Relaxed structures from a DFT study of interstitial C near the interface of Al2O3 on 4H-SiC(0001)

They can include metastable forms and reference structures, such as a clean host or a free molecule. Learned potentials proposed many of the starting structures, and made any amorphous part.

A periodic cell (Al50C76H4O81Si75, charge +2), relaxed in r2SCAN:
286
Lattice="11.0974 0 0 -0.4268 11.0892 0 0.2194 0.2714 24.2736" pbc="T T T"
C 8.159 0.792 0.108
C 10.306 3.07 0.201
C 7.296 3.74 0.2
C 4.265 4.432 0.161
C 6.466 6.65 0.209
C 0.417 8.203 0.186
C 8.655 8.912 0.242
C 5.571 9.624 0.158
C 0.036 0.088 0.274
C 5.157 1.512 0.301
C 3.412 7.508 0.264
C 2.571 10.472 0.261
C 2.196 2.329 0.358
C 1.273 5.227 0.357
C 9.439 5.973 0.407
Si 4.724 6.182 0.737
Si 6.468 0.261 0.78
Si 8.586 2.514 0.769
Si 5.591 3.265 0.822
Si 1.682 7.011 0.831
Si 6.871 8.396 0.764
Si 0.852 9.897 0.846
Si 8.978 10.68 0.833
Si 0.44 1.836 0.859
Si 7.71 5.442 0.88
Si 3.911 9.207 0.866
Si 3.475 1.067 0.961
Si 2.622 4.048 0.975
Si 10.682 4.728 1.017
Si 9.89 7.697 0.951
C 6.453 0.296 2.712
C 8.582 2.519 2.714
C 5.586 3.266 2.739
C 4.723 6.223 2.691
C 6.885 8.438 2.696
C 3.884 9.208 2.746
C 0.889 9.936 2.745
C 9.004 10.668 2.741
C 3.458 1.057 2.813
C 0.473 1.806 2.763
C 2.602 4.02 2.832
C 7.715 5.467 2.776
C 1.73 6.969 2.766
C 9.851 7.711 2.813
C 10.695 4.729 2.854
Si 6.876 2.026 3.347
Si 5.169 7.947 3.33
Si 2.177 8.724 3.33
Si 1.739 0.567 3.39
Si 9.851 1.303 3.374
Si 3.901 2.785 3.416
Si 0.893 3.51 3.434
Si 8.976 4.229 3.412
Si 6.003 4.99 3.369
Si 3.043 5.747 3.37
Si 0.01 6.468 3.384
Si 8.132 7.202 3.379
Si 10.278 9.444 3.385
Si 7.298 10.162 3.356
Si 4.332 10.912 3.391
C 2.182 8.749 5.233
C 1.745 0.572 5.288
C 9.856 1.304 5.285
C 6.869 2.031 5.267
C 3.889 2.78 5.31
C 0.898 3.515 5.322
C 8.996 4.245 5.311
C 6.004 4.995 5.281
C 3.023 5.751 5.3
C -0.011 6.464 5.273
C 8.128 7.211 5.281
C 5.16 7.948 5.256
C 10.281 9.443 5.287
C 7.295 10.162 5.268
C 4.315 10.904 5.292
Si 1.708 7.014 5.596
Si 6.449 0.307 5.901
Si 3.46 1.045 5.912
Si 0.462 1.79 5.921
Si 8.565 2.522 5.916
Si 5.603 3.268 5.913
Si 2.603 4.002 5.923
Si 10.709 4.733 5.926
Si 7.718 5.484 5.912
Si 4.749 6.236 5.907
Si 9.819 7.724 5.891
Si 6.86 8.446 5.902
Si 3.897 9.178 5.899
Si 0.882 9.952 5.894
Si 8.993 10.672 5.904
C 1.402 7.308 7.433
C 6.441 0.3 7.792
C 3.472 1.015 7.802
C 0.474 1.798 7.814
C 8.566 2.523 7.811
C 5.617 3.261 7.808
C 2.648 3.938 7.822
C 10.735 4.746 7.829
C 7.758 5.478 7.803
C 4.809 6.191 7.812
C 9.79 7.72 7.784
C 6.847 8.44 7.8
C 3.878 9.152 7.818
C 0.889 9.977 7.795
C 8.994 10.672 7.798
C 2.125 6.591 8.182
Si 11.119 0.095 8.442
Si 8.131 0.799 8.443
Si 5.179 1.536 8.432
Si 10.262 2.997 8.446
Si 8.524 8.962 8.444
Si 2.204 2.219 8.456
Si 7.312 3.774 8.467
Si 4.353 4.468 8.468
Si 9.442 5.988 8.463
Si 6.511 6.701 8.466
Si 0.258 8.385 8.479
Si 5.6 9.684 8.465
Si 2.609 10.404 8.469
Si 1.316 4.949 8.597
Si 3.74 7.471 8.595
C 8.119 0.787 10.335
C 5.174 1.549 10.301
C 10.266 2.987 10.326
C 9.459 6.002 10.326
C 6.474 6.705 10.347
C 0.476 8.167 10.313
C 8.569 8.944 10.317
C 10.724 11.121 10.323
C 2.201 2.269 10.362
C 7.315 3.799 10.383
C 4.327 4.487 10.362
C 1.32 5.167 10.437
C 3.501 7.45 10.432
C 5.59 9.665 10.368
C 2.612 10.413 10.364
Si 0.473 1.763 10.922
Si 8.546 2.504 10.917
Si 8.991 10.663 10.927
Si 6.411 0.306 10.993
Si 3.492 1.056 10.972
Si 5.619 3.255 10.961
Si 2.641 3.974 11.003
Si 10.659 4.716 10.988
Si 4.8 6.196 11.011
Si 1.752 6.923 10.981
Si 9.842 7.722 10.978
Si 6.874 8.43 11.012
Si 3.899 9.196 11.012
Si 0.909 9.89 10.967
Si 7.784 5.54 11.055
H 0.51 1.726 12.393
H 4.783 6.162 12.497
O 6.197 0.373 12.62
O 3.62 1.138 12.636
O 8.426 2.446 12.569
O 5.581 3.175 12.624
O 10.548 4.67 12.56
O 1.812 6.898 12.626
O 9.748 7.901 12.617
O 6.905 8.298 12.604
O 3.794 9.289 12.644
O 0.889 9.657 12.592
O 9.069 10.739 12.553
O 2.764 3.999 12.667
O 7.981 5.723 12.673
Al 4.272 10.861 13.526
Al 3.952 2.849 13.624
Al 8.101 7.437 13.58
Al 9.342 4.091 13.704
Al 1.983 8.486 13.717
Al 10.181 9.429 13.722
Al 9.577 1.036 13.778
Al 6.897 2.34 13.759
Al 2.562 5.407 13.987
O 10.333 2.616 14.134
O 10.531 11.129 14.385
O 7.969 1.02 14.611
O 5.109 1.869 14.634
O 7.722 3.762 14.598
O 8.694 8.918 14.619
O 2.707 10.165 14.606
O 2.871 7.081 14.73
O 2.08 1.763 14.827
O 3.933 4.373 14.757
O 0.456 8.719 14.784
Al 1.134 11.131 14.891
O 1.25 4.579 14.97
Al 0.708 2.836 15.061
O 9.749 5.228 15.065
O 5.179 10.42 15.137
O 7.612 6.825 15.242
Al 7.913 5.137 15.746
Al 6.694 11.17 15.787
Al 0.118 5.514 15.998
Al 3.838 9.612 16.074
Al 8.144 8.387 16.231
Al 4.753 1.389 16.285
Al 4.451 4.413 16.443
Al 2.844 7.172 16.499
O 10.97 2.398 16.621
Al 0.377 8.619 16.618
O 0.604 10.725 16.607
O 0.984 6.893 16.653
O 6.245 4.395 16.756
O 4.531 8 16.821
O 2.313 8.896 16.84
O 6.417 1.389 16.89
O 7.376 10.014 16.907
O 3.486 11.122 17.023
O 9.705 8.464 17.144
O 4.069 2.791 17.15
O 8.88 5.065 17.324
O 3.257 5.544 17.27
Al 0.241 0.976 17.594
O 0.338 4.71 17.642
Al 6.863 2.954 17.696
Al 10.038 3.574 17.746
O 7.291 7.446 17.713
Al 1.926 10.464 17.85
O 8.54 2.622 18.086
Al 5.628 7.778 18.203
O 1.865 1.124 18.377
Al 1.872 5.189 18.41
Al 8.643 6.482 18.363
O 9.667 11.208 18.545
Al 3.291 2.143 18.598
O 0.579 9.082 18.599
Al 7.115 10.311 18.686
O 5.537 9.482 18.88
Al 9.895 9.091 18.967
O 10.658 2.581 19.199
O 2.385 3.582 19.206
O 6.166 3.46 19.349
O 2.689 10.013 19.347
Al 9.151 1.451 19.392
O 9.823 7.249 19.417
O 7.368 0.814 19.549
O 4.607 1.193 19.469
O 5.354 6.457 19.504
O 8.181 9.299 19.608
O 1.686 6.455 19.674
Al 4.304 10.475 19.661
O 8.131 5.515 19.768
Al 1.779 8.429 19.816
Al 6.471 5.117 19.935
Al 1.02 2.842 20.099
Al 5.929 2.044 20.442
O 3.381 8.14 20.59
Al 9.43 6.293 20.916
O 10.205 9.699 20.947
O 1.522 1.371 21.029
Al 4.419 6.894 21.04
O 9.62 1.169 21.189
O 0.665 4.187 21.164
Al 1.498 5.821 21.412
Al 8.51 9.188 21.397
O 4.509 10.339 21.426
Al 11.159 0.267 21.469
O 1.365 9.099 21.504
O 4.425 2.563 21.591
O 3.413 5.478 21.591
O 11.018 6.848 21.731
O 8.28 7.4 21.713
O 7.204 2.341 21.785
O 6.432 5.146 21.776
O 5.718 7.883 21.844
O 9.242 4.693 22.009
Al 3.024 9.338 22.017
O 7.268 10.366 21.957
Al 2.99 1.447 22.105
Al 8.26 0.947 22.362
Al 7.65 3.959 22.502
Al -0.016 8.535 22.494
Al 5.752 9.605 22.462
Al 3.939 4.07 22.591
Al 6.875 6.787 22.55
Al 10.835 4.194 22.707
O 2.75 10.967 23.019
O 0.377 0.374 23.127
O 3.503 8.048 23.113
O 9.357 9.164 23.108
O 2.602 2.821 23.162
O 1.219 5.249 23.206
H 5.352 1.778 23.48
H 9.708 6.288 23.593

A periodic cell (Al50C76H4O81Si75, charge +2), relaxed in r2SCAN:
286
Lattice="11.0974 0 0 -0.4268 11.0892 0 0.2194 0.2714 24.2736" pbc="T T T"
C 8.166 0.789 0.109
C 5.61 9.623 0.122
C 0.021 0.104 0.243
C 10.307 3.065 0.213
C 7.3 3.733 0.207
C 4.271 4.424 0.166
C 6.473 6.643 0.21
C 3.42 7.501 0.225
C 0.417 8.19 0.152
C 8.668 8.904 0.25
C 2.579 10.468 0.208
C 5.163 1.504 0.304
C 1.272 5.192 0.316
C 2.201 2.32 0.359
C 9.445 5.966 0.418
Si 4.732 6.172 0.737
Si 1.678 6.964 0.734
Si 6.481 0.259 0.776
Si 8.591 2.509 0.779
Si 5.597 3.258 0.83
Si 6.888 8.386 0.764
Si 3.952 9.21 0.776
Si 0.834 9.908 0.751
Si 8.979 10.675 0.837
Si 0.443 1.836 0.867
Si 7.716 5.435 0.889
Si 3.478 1.058 0.952
Si 2.628 4.037 0.98
Si 10.686 4.722 1.027
Si 9.901 7.685 0.96
C 6.461 0.286 2.714
C 8.589 2.511 2.722
C 5.59 3.258 2.746
C 4.723 6.218 2.699
C 1.727 6.899 2.658
C 6.898 8.43 2.703
C 3.93 9.212 2.656
C 0.866 9.953 2.652
C 9.014 10.66 2.748
C 3.461 1.041 2.813
C 0.48 1.793 2.773
C 2.606 4.011 2.838
C 7.721 5.462 2.784
C 9.877 7.696 2.832
C 10.708 4.729 2.871
Si 2.179 8.678 2.871
Si 5.182 7.937 3.326
Si 1.744 0.55 3.388
Si 9.856 1.296 3.388
Si 6.883 2.02 3.358
Si 3.904 2.776 3.425
Si 8.983 4.224 3.424
Si 6.009 4.984 3.383
Si 3.038 5.743 3.388
Si 0.049 6.462 3.433
Si 8.151 7.192 3.397
Si 10.286 9.432 3.386
Si 7.308 10.153 3.367
Si 4.339 10.903 3.382
Si 0.899 3.5 3.452
C 2.186 8.682 4.61
C 1.75 0.535 5.305
C 9.859 1.294 5.295
C 6.872 2.025 5.274
C 3.893 2.758 5.315
C 0.903 3.499 5.334
C 8.994 4.237 5.317
C 6.006 4.992 5.288
C 3.03 5.735 5.311
C 0.059 6.462 5.335
C 8.159 7.201 5.298
C 5.167 7.944 5.271
C 10.299 9.431 5.302
C 7.304 10.153 5.277
C 4.318 10.887 5.298
Si 6.47 0.31 5.923
Si 3.463 1.037 5.943
Si 0.458 1.787 5.949
Si 8.569 2.517 5.937
Si 5.604 3.263 5.929
Si 7.718 5.477 5.934
Si 4.747 6.217 5.943
Si 9.859 7.699 5.945
Si 6.896 8.433 5.93
C 2.181 8.661 5.851
Si 8.991 10.668 5.93
Si 2.613 3.978 5.951
Si 10.698 4.714 5.957
Si 1.71 6.756 6.097
Si 4.089 9.222 6.064
Si 0.758 10.044 6.075
C 6.445 0.294 7.809
C 3.462 1.035 7.82
C 0.474 1.773 7.833
C 8.566 2.517 7.823
C 5.606 3.266 7.813
C 2.612 3.993 7.835
C 10.712 4.729 7.838
C 7.73 5.484 7.813
C 4.744 6.22 7.828
C 9.864 7.702 7.817
C 6.873 8.434 7.819
C 9.003 10.658 7.817
C 1.75 6.911 7.922
C 3.916 9.177 7.902
C 0.886 9.918 7.902
Si 5.177 1.541 8.447
Si 8.137 0.793 8.462
Si 2.189 2.268 8.472
Si 10.272 2.998 8.461
Si 7.306 3.775 8.475
Si 4.326 4.487 8.466
Si 1.316 5.178 8.525
Si 9.431 5.979 8.467
Si 6.46 6.705 8.48
Si 3.479 7.429 8.519
Si 0.452 8.164 8.511
Si 8.577 8.93 8.466
Si 5.633 9.671 8.521
Si 2.614 10.426 8.511
Si 10.692 11.156 8.502
C 8.117 0.783 10.35
C 5.173 1.549 10.312
C 10.266 2.985 10.337
C 9.452 5.999 10.331
C 8.573 8.937 10.338
C 2.197 2.274 10.373
C 7.314 3.796 10.384
C 4.322 4.487 10.354
C 1.323 5.191 10.405
C 6.462 6.704 10.359
C 3.457 7.439 10.397
C 0.478 8.158 10.382
C 5.594 9.658 10.403
C 2.609 10.419 10.392
C 10.72 11.122 10.366
Si 0.474 1.771 10.942
Si 8.546 2.506 10.923
Si 8.986 10.656 10.949
Si 6.407 0.304 11.011
Si 3.488 1.064 10.988
Si 5.615 3.265 10.955
Si 2.624 3.994 10.984
Si 10.678 4.724 10.975
Si 4.767 6.211 10.986
Si 1.748 6.911 11.009
Si 9.85 7.717 10.996
Si 6.876 8.419 11.03
Si 3.884 9.165 11.004
Si 0.903 9.879 10.994
Si 7.78 5.538 11.058
H 0.519 1.738 12.412
H 4.745 6.175 12.474
O 6.186 0.366 12.636
O 8.419 2.451 12.574
O 5.59 3.191 12.618
O 10.568 4.676 12.551
O 9.744 7.893 12.641
O 6.906 8.286 12.623
O 3.773 9.264 12.645
O 0.891 9.671 12.628
O 9.058 10.737 12.575
O 3.626 1.146 12.653
O 2.765 4.009 12.653
O 7.993 5.706 12.682
O 1.829 6.864 12.662
Al 4.258 10.841 13.515
Al 3.979 2.887 13.605
Al 8.111 7.432 13.588
Al 9.344 4.113 13.687
Al 1.996 8.484 13.724
Al 10.179 9.428 13.734
Al 9.574 1.046 13.785
Al 6.898 2.358 13.769
Al 2.558 5.436 13.956
O 10.33 2.628 14.129
O 10.517 11.13 14.407
O 7.968 1.032 14.62
O 5.13 1.925 14.643
O 7.731 3.77 14.605
O 8.694 8.921 14.633
O 2.711 10.163 14.621
O 3.936 4.402 14.741
O 2.883 7.102 14.745
O 2.07 1.749 14.849
O 0.46 8.717 14.799
Al 1.127 11.123 14.889
Al 0.71 2.841 15.049
O 1.26 4.585 14.963
O 9.755 5.242 15.064
O 5.164 10.451 15.147
O 7.612 6.828 15.252
Al 7.919 5.142 15.744
Al 6.695 11.177 15.789
Al 0.131 5.52 15.985
Al 3.835 9.62 16.083
Al 8.143 8.387 16.234
Al 4.753 1.388 16.268
Al 4.453 4.418 16.423
Al 2.858 7.176 16.504
O 10.963 2.399 16.61
Al 0.385 8.617 16.624
O 0.606 10.716 16.616
O 0.998 6.89 16.669
O 6.244 4.403 16.754
O 4.542 8.009 16.823
O 6.411 1.385 16.898
O 2.323 8.898 16.871
O 7.376 10.016 16.909
O 3.487 11.129 17.044
O 4.072 2.796 17.135
O 9.707 8.456 17.149
O 8.876 5.062 17.325
O 3.269 5.549 17.27
Al 0.236 0.976 17.575
O 0.336 4.708 17.632
Al 6.858 2.958 17.679
Al 10.033 3.573 17.726
O 7.297 7.45 17.725
Al 1.924 10.474 17.861
O 8.534 2.617 18.068
Al 5.631 7.778 18.203
O 1.855 1.142 18.373
Al 1.871 5.194 18.388
Al 8.648 6.479 18.361
O 9.671 11.206 18.543
Al 3.293 2.151 18.576
O 0.578 9.077 18.605
Al 7.117 10.311 18.684
O 5.54 9.485 18.881
Al 9.894 9.081 18.952
O 10.648 2.583 19.182
O 2.39 3.59 19.193
O 6.175 3.458 19.344
Al 9.147 1.457 19.373
O 9.823 7.247 19.424
O 2.667 10.046 19.381
O 7.364 0.814 19.55
O 4.603 1.204 19.469
O 5.363 6.448 19.501
O 8.192 9.306 19.611
Al 4.302 10.486 19.64
O 1.687 6.449 19.67
O 8.137 5.51 19.771
Al 1.786 8.412 19.798
Al 6.477 5.11 19.929
Al 1.02 2.834 20.06
Al 5.94 2.04 20.429
O 3.413 8.146 20.538
Al 9.428 6.277 20.913
O 1.52 1.374 21.011
Al 4.424 6.89 21.026
O 10.221 9.694 20.967
O 0.652 4.166 21.143
O 9.614 1.176 21.169
Al 11.151 0.282 21.443
Al 1.487 5.795 21.392
Al 8.521 9.183 21.393
O 4.528 10.343 21.41
O 1.379 9.038 21.497
O 4.43 2.575 21.586
O 3.411 5.485 21.596
O 11.012 6.818 21.733
O 8.292 7.396 21.72
O 7.2 2.335 21.791
O 6.435 5.142 21.777
O 5.733 7.878 21.831
O 7.287 10.368 21.944
O 9.237 4.675 22.016
Al 3.038 9.34 21.963
Al 2.993 1.462 22.072
Al 8.269 0.949 22.354
Al 5.774 9.602 22.427
Al 7.645 3.952 22.506
Al 6.882 6.781 22.547
Al -0.027 8.512 22.461
Al 3.943 4.073 22.589
Al 10.83 4.156 22.694
O 2.735 10.973 22.972
O 0.324 0.458 23.104
O 3.527 8.056 23.075
O 9.363 9.161 23.116
O 2.613 2.811 23.165
O 1.218 5.19 23.181
H 5.356 1.775 23.482
H 9.718 6.275 23.603

A periodic cell (Al50C76H4O81Si75, charge +2), relaxed in r2SCAN:
286
Lattice="11.0974 0 0 -0.4268 11.0892 0 0.2194 0.2714 24.2736" pbc="T T T"
C 8.163 0.786 0.112
C 10.313 3.07 0.217
C 7.302 3.733 0.205
C 4.271 4.426 0.17
C 6.471 6.642 0.216
C 0.421 8.195 0.187
C 5.575 9.616 0.17
C 2.581 10.472 0.249
C 0.038 0.089 0.269
C 5.165 1.506 0.309
C 3.416 7.505 0.266
C 8.659 8.902 0.252
C 2.203 2.326 0.363
C 1.278 5.219 0.361
C 9.445 5.961 0.415
Si 4.728 6.176 0.746
Si 6.474 0.252 0.786
Si 8.595 2.509 0.776
Si 5.598 3.26 0.828
Si 1.688 6.997 0.828
Si 6.874 8.386 0.773
Si 0.863 9.896 0.81
Si 8.982 10.675 0.825
Si 0.447 1.836 0.864
Si 7.716 5.433 0.886
Si 3.911 9.201 0.869
Si 3.481 1.065 0.961
Si 2.627 4.044 0.986
Si 10.692 4.729 1.043
Si 9.894 7.679 0.954
C 6.462 0.283 2.723
C 8.592 2.51 2.723
C 5.596 3.259 2.745
C 4.726 6.215 2.702
C 6.884 8.428 2.711
C 0.912 9.962 2.708
C 9.014 10.663 2.743
C 3.469 1.055 2.818
C 0.482 1.805 2.773
C 2.609 4.013 2.842
C 7.72 5.456 2.783
C 1.745 6.94 2.752
C 9.847 7.688 2.823
C 3.874 9.2 2.763
C 10.708 4.745 2.881
Si 5.162 7.938 3.34
Si 2.154 8.672 3.288
Si 10.297 9.417 3.293
Si 1.754 0.574 3.384
Si 9.864 1.298 3.374
Si 6.885 2.018 3.354
Si 3.909 2.786 3.421
Si 0.897 3.515 3.449
Si 8.99 4.224 3.421
Si 6.008 4.984 3.377
Si 3.042 5.743 3.392
Si 8.132 7.187 3.383
Si 7.311 10.147 3.359
Si 4.335 10.904 3.391
Si 0.052 6.497 3.46
C 0.582 8.611 4.766
C 1.775 0.598 5.298
C 9.883 1.279 5.289
C 6.873 2.012 5.272
C 3.904 2.781 5.312
C 0.907 3.501 5.334
C 8.989 4.216 5.317
C 6.007 4.991 5.284
C 3.039 5.729 5.299
C 8.125 7.192 5.289
C 5.125 7.951 5.267
C 2.019 8.696 5.279
C 10.454 9.366 5.275
C 7.345 10.135 5.275
C 4.315 10.897 5.292
C 0.024 6.395 5.354
Si 6.471 0.294 5.921
Si 3.494 1.073 5.939
Si 8.564 2.501 5.936
Si 5.612 3.265 5.926
Si 2.616 3.993 5.947
Si 7.709 5.455 5.932
Si 4.741 6.218 5.934
Si 6.858 8.431 5.928
Si 0.474 1.803 5.952
Si 10.692 4.676 5.97
Si 1.734 6.84 5.988
Si 9.809 7.588 5.968
Si 3.916 9.208 5.958
Si 9.006 10.694 5.952
Si 0.959 10.113 6.099
C 6.445 0.285 7.8
C 3.467 1.043 7.816
C 0.48 1.772 7.832
C 8.57 2.506 7.822
C 5.611 3.265 7.81
C 2.614 3.998 7.828
C 10.709 4.718 7.843
C 7.73 5.478 7.81
C 4.742 6.219 7.817
C 1.754 6.945 7.838
C 9.858 7.702 7.812
C 6.864 8.428 7.808
C 3.87 9.17 7.823
C 9.02 10.644 7.81
C 0.911 9.914 7.887
Si 5.183 1.541 8.443
Si 8.134 0.785 8.457
Si 2.194 2.276 8.471
Si 10.276 2.991 8.468
Si 7.308 3.768 8.475
Si 4.327 4.489 8.459
Si 1.323 5.202 8.485
Si 9.428 5.965 8.468
Si 6.454 6.699 8.471
Si 3.467 7.438 8.477
Si 0.466 8.161 8.481
Si 8.564 8.924 8.46
Si 5.598 9.657 8.474
Si 2.632 10.427 8.505
Si 10.711 11.152 8.491
C 8.117 0.774 10.341
C 5.176 1.548 10.306
C 10.268 2.979 10.34
C 4.326 4.485 10.347
C 9.451 5.999 10.326
C 6.461 6.699 10.348
C 8.57 8.935 10.325
C 2.199 2.276 10.37
C 7.318 3.792 10.382
C 1.326 5.201 10.375
C 3.451 7.44 10.362
C 0.477 8.158 10.354
C 5.58 9.648 10.365
C 2.612 10.421 10.381
C 10.723 11.117 10.351
Si 0.477 1.765 10.939
Si 8.547 2.498 10.923
Si 8.988 10.652 10.94
Si 6.401 0.288 10.994
Si 3.492 1.066 10.985
Si 5.618 3.263 10.95
Si 2.625 4 10.972
Si 10.685 4.725 10.963
Si 4.761 6.214 10.967
Si 1.748 6.915 10.989
Si 9.85 7.718 10.984
Si 6.868 8.418 11.011
Si 3.88 9.158 10.985
Si 0.906 9.876 10.979
Si 7.779 5.538 11.054
H 0.52 1.721 12.409
O 10.577 4.681 12.541
H 4.732 6.194 12.455
O 6.177 0.327 12.615
O 8.42 2.436 12.572
O 5.595 3.19 12.613
O 2.765 4.014 12.644
O 1.827 6.87 12.642
O 9.743 7.899 12.627
O 6.904 8.292 12.604
O 3.768 9.247 12.627
O 0.889 9.667 12.609
O 9.06 10.738 12.564
O 3.63 1.146 12.65
O 7.994 5.712 12.675
Al 4.256 10.818 13.501
Al 3.984 2.888 13.601
Al 8.105 7.439 13.58
Al 9.36 4.127 13.69
Al 1.993 8.479 13.712
Al 10.175 9.434 13.725
Al 9.568 1.053 13.777
Al 6.902 2.376 13.781
Al 2.553 5.429 13.955
O 10.33 2.635 14.133
O 10.513 11.136 14.398
O 7.962 1.036 14.617
O 5.142 1.94 14.646
O 7.741 3.783 14.598
O 8.691 8.923 14.625
O 2.711 10.155 14.603
O 3.932 4.398 14.739
O 2.874 7.094 14.738
O 0.458 8.728 14.788
O 2.066 1.741 14.851
Al 1.123 11.114 14.883
O 1.257 4.579 14.965
Al 0.709 2.835 15.059
O 9.758 5.258 15.059
O 5.162 10.449 15.137
O 7.608 6.833 15.245
Al 7.922 5.15 15.745
Al 6.689 11.178 15.786
Al 0.131 5.519 15.991
Al 3.833 9.62 16.076
Al 8.143 8.391 16.232
Al 4.749 1.394 16.266
Al 4.448 4.416 16.426
Al 2.849 7.175 16.5
O 10.963 2.399 16.624
Al 0.379 8.622 16.617
O 0.6 10.709 16.61
O 0.989 6.896 16.661
O 6.243 4.398 16.753
O 4.536 8.009 16.822
O 6.408 1.385 16.9
O 2.317 8.898 16.853
O 7.371 10.018 16.907
O 3.479 11.132 17.026
O 4.064 2.795 17.14
O 9.705 8.464 17.15
O 8.881 5.066 17.323
O 3.262 5.548 17.27
Al 0.238 0.964 17.573
O 0.339 4.711 17.637
Al 6.858 2.956 17.687
Al 10.035 3.576 17.744
O 7.296 7.449 17.72
Al 1.925 10.465 17.855
O 8.534 2.62 18.078
Al 5.631 7.781 18.201
O 1.853 1.125 18.377
Al 1.873 5.19 18.402
Al 8.648 6.481 18.363
O 9.668 11.217 18.549
Al 3.285 2.142 18.583
O 0.579 9.082 18.61
Al 7.116 10.315 18.686
O 5.541 9.484 18.885
Al 9.895 9.084 18.965
O 10.639 2.607 19.217
O 2.384 3.582 19.202
O 6.17 3.46 19.349
Al 9.15 1.461 19.39
O 9.824 7.249 19.423
O 2.688 10.017 19.357
O 4.601 1.198 19.473
O 5.362 6.455 19.504
O 7.366 0.816 19.559
O 8.187 9.307 19.613
O 1.689 6.451 19.677
Al 4.307 10.48 19.658
O 8.137 5.512 19.771
Al 1.783 8.424 19.815
Al 6.477 5.114 19.932
Al 1.017 2.843 20.093
Al 5.933 2.042 20.437
O 3.388 8.136 20.588
Al 9.433 6.287 20.917
O 1.521 1.372 21.027
Al 4.426 6.889 21.033
O 10.21 9.692 20.965
O 9.618 1.163 21.191
O 0.674 4.181 21.175
Al 1.502 5.814 21.412
Al 8.511 9.184 21.399
O 4.518 10.336 21.425
Al 11.159 0.269 21.464
O 1.371 9.086 21.51
O 4.431 2.566 21.597
O 3.418 5.48 21.6
O 11.02 6.838 21.736
O 8.286 7.396 21.719
O 7.204 2.337 21.791
O 6.439 5.142 21.779
O 5.723 7.876 21.848
O 9.246 4.686 22.018
Al 3.032 9.336 22.008
O 7.269 10.358 21.969
Al 2.993 1.452 22.096
Al 8.258 0.942 22.359
Al 7.654 3.954 22.504
Al -0.018 8.527 22.487
Al 5.751 9.595 22.466
Al 3.944 4.07 22.596
Al 6.88 6.781 22.553
Al 10.841 4.191 22.716
O 2.762 10.971 23.012
O 0.378 0.391 23.124
O 3.521 8.063 23.119
O 9.359 9.157 23.119
O 2.608 2.817 23.168
O 1.224 5.241 23.213
H 5.361 1.77 23.488
H 9.719 6.271 23.601
